We ran r2SCAN on orthorhombic AgBaTe3Y (Cmcm, orthorhombic) and found that its energy of formation is -1.50 eV/atom.

When cubic LiO4RbS (F-43m, cubic) is calculated with HSE06, the energy of formation is -2.03 eV/atom.

When MgScAlHfN4 (P2/m) is calculated with RPA@r2SCAN, the energy of formation is -1.57 eV/atom.

When KRbSrCd2S4 (Cm) is calculated with PET-OMat-S+D3(BJ) (machine-learned potential), the energy of formation is -1.26 eV/atom.